Calculated properties

| Crystal | Case | Theory | Remark | Result |
|---|---|---|---|---|
| V_O near the a-SiO2/β-Ga2O3(-201) interface | 1.7 Å into the β-Ga2O3 from interface 1, total charge +1, reaction: H in the O vacancy → the vacancy + H on a nearby anion | HISS | one path at one site in one model; an end point may not be fully relaxed; not checked against measurements | ETS − EIS 1.77 eV; activation energy for the reverse reaction, Ea,r 1.66 eV; reaction energy 0.11 eV |
| wurtzite GaN co-doped with Li (8.33% of cation sites) and Ta (8.33% of cation sites) | zero stress, one Ga40Li4Ta4N48 SQS supercell, coherent switching path through the planar layered-hexagonal structure | r2SCAN meta-GGA | not checked against measurements | activation barrier for ferroelectric switching 278.3 meV per formula unit; energy of the polarization-reversed state with respect to the starting state, for a fixed dopant arrangement -5.9 meV per formula unit; Psp (half the switching charge along c) 122.0 μC/cm2 |
| elementary step SiH2Cl2* → SiHCl2* + H* on the Si termination of NbSi2(10-12) at 6.5 nm⁻² Br precoverage | surface cell area 1.53 nm² | RPBE//rev-vdW-DF2 | not checked against measurements; the surface itself rearranges; an adsorbed state may be short-lived | reaction energy relative to isolated adsorbed species, without coadsorbate interactions 1.18 eV |
| the sublimation 1/2 Hf2(C6H15NSi)2(NMe2)4(s) → HfC10H27N3Si(g) (C6H15NSi has SMILES CC(C)(C)[Si](C)(C)[N-2]) | molecular crystal, space group P21/c, 2 formula units per primitive cell | PBE0-D4//rev-vdW-DF2 | the same calculation in rev-vdW-DF2 missed its lab check on differences between like compounds | enthalpy of sublimation at 298 K 337.4 kJ mol⁻¹ |
| Sc at the Σ11 (332)[1-10] symmetric tilt grain boundary in bcc Mo | substituting for Mo 3.8 Å from the boundary plane, one solute atom per 0.93 nm² | r2SCAN meta-GGA | this method missed its lab check | impurity segregation energy with respect to the substitutional position in bulk Mo (negative = attractive) 0.05 eV |
| amorphous In-Ga-Zn-O (In:Ga:Zn = 3:1:1) | O atom (neighbours Ga at 2.08 Å (which has 4 O), In at 2.09 Å (5 O), In at 2.19 Å (6 O), In at 2.31 Å (6 O); 2.68 Å from the defect) at an O vacancy holding one H (charge +1; as H on metal; the missing O was bonded to 2 In and 1 Ga; nearest metals Ga at 1.8 Å, In at 2.1 Å, In at 2.6 Å, In at 3.2 Å and In at 3.7 Å) | HSE06 on r²SCAN geometries | such values missed their lab check; a learned potential made the glass | oxygen-17 quadrupolar coupling C_Q 1.24 MHz; electric-field-gradient (EFG) asymmetry η 0.86 |
| Zr on W's site in amorphous W64B20N16 | mean over sites | r2SCAN meta-GGA | not checked against measurements; a learned potential made the glass; other atoms move most in some hops; some hops end in hardly any well; sites were chosen for an easy hop of the host's atom | vacancy-mediated migration barrier into an adjacent W vacancy 0.55 eV |
| amorphous In-Ga oxide (In:Ga = 1:1) | Ga atom (bonded to 4 O; 3.64 Å from the defect) at an O vacancy holding two H (charge 0; as two H on metals; the missing O was bonded to 3 Ga; nearest metals Ga at 1.6 Å, Ga at 2.1 Å, Ga at 2.4 Å, In at 3.3 Å and Ga at 3.4 Å) | r2SCAN meta-GGA | such values missed their lab check; a learned potential made the glass; includes a lasting rearrangement of the glass | ⁷¹Ga quadrupolar coupling constant C_Q 16.6 MHz; electric-field-gradient (EFG) asymmetry η 0.42 |
| one In atom on free-standing monolayer 1H-MoS2 with O in place of both S atoms of one column | - | RPBE on r²SCAN+rVV10 geometries | the same calculation in r2SCAN+rVV10 missed its lab check | E_ads at the most favorable site, referenced to the isolated atom, positive for binding 0.96 eV; energy at the top of the pass-through barrier, relative to the atom far from the sheet 6.12 eV; ΔE at the most stable site, relative to an adatom on the defect-free sheet -0.29 eV; relative energy of the pass-through transition state (zero: adatom on pristine sheet) 6.79 eV |
| adsorbed PF on Rh(100) | - | RPBE//rev-vdW-DF2 | the same calculation in rev-vdW-DF2 missed its lab check | formation energy relative to HF(g), PH3(g) and H2(g) -2.88 eV |
| H2PO4⁻-mediated Si–N bond breaking in the Si(NH2)2F-N(SiH3)2 cluster model of silicon nitride in water | associative attack at 1 molar etchant, with 3 more water molecules included explicitly | r²SCAN-D4/SMD//B3LYP-D4 | this method missed its lab check | Gibbs energy change ΔG for forming the prereaction complex from the separated reactants at 25 °C 15.3 kJ mol⁻¹; free energy of TS1 (Si–O formation with H transfer) relative to the isolated reactants at 25 °C 28.2 kJ mol⁻¹; ΔG for forming the first intermediate, an adduct, from the separate reactants at 25 °C -18.4 kJ mol⁻¹; TS2 free energy referenced to the free reactants (H-transfer step, T = 25 °C) -9.2 kJ mol⁻¹; Gibbs free energy of the second intermediate (adduct) relative to the separated reactants at 25 °C -25.2 kJ mol⁻¹; Gibbs free energy of TS3 (Si–O bond formation with H transfer) relative to the separated reactants at 25 °C -6.8 kJ mol⁻¹ |
| polar orthorhombic (Pca21) Hf0.5Zr0.5O2 with Sc on 3.12% of the cation sites and F on 1.56% of the anion sites | stress-free, one quasi-random Zr16Hf15ScO63F cell, uniform polarization reversal with the polar and spacer layers swapping roles | DFT-LDA | not checked against measurements | energy of the polarization-reversed state with respect to the starting state, for a fixed dopant arrangement 17.3 meV per formula unit; Psp (half the switching charge along c) 55.6 μC/cm2 |
| H diffusion along the coincidence interface of Ru(0001) with two sheets of graphene | supercell with 13:16 surface unit cells, rotation angle 13.9°, in-plane strains in graphene of -1% and -1% | rev-vdW-DF2 | the same calculation in r2SCAN missed its lab check; an idealized interface | interstitial H Em ∥ [2-1-10] 1.01 eV; interstitial H Em ∥ [01-10] 1.01 eV |
| α-cristobalite SiO2(101) with OSiMe3 and OH coverages of 2.4 and 2.4 nm⁻² | C atom (in a molecule with no bond to the surface; bonded to 2 H, O and C) of intact adsorbed BuOH, adsorbed at a surface density of 0.61 × 10¹⁴ per cm² | HSE06 ΔSCF on r²SCAN+rVV10 geometries | not checked against measurements; one of several forms of this termination | core-level C 1s binding-energy shift (relative to C bonded to 2 H, O and C in gaseous BuOH) -1.08 eV |
| reaction HfH(NH2)CpCl* → HfH(NH2)Cl* + (Cp)* on Hf/N-terminated HfN(100) | - | harmonic transition-state theory on RPBE//rev-vdW-DF2 | - | log10 of the rate constant of the forward reaction in s⁻¹ at 200 °C -6.1; log10 of the rate constant of the forward reaction in s⁻¹ at 300 °C -2.7; log10 of the rate constant of the forward reaction in s⁻¹ at 400 °C -0.3; log₁₀(k_−1/s⁻¹), reverse step, per site with θ = 1 for each reacting adsorbate, T = 300 °C 3.8 |
| wurtzite Al0.67Sc0.33N with Ca on 4.17% of the cation sites and Hf on 4.17% of the cation sites | stress-free, one quasi-random Al28Sc16Hf2Ca2N48 cell, uniform polarization reversal through the layered hexagonal structure | r²SCAN+rVV10 | - | mean anion–cation relative displacement 1.009 Å; mean effective charge of an anion over its switching displacement -3.05 e |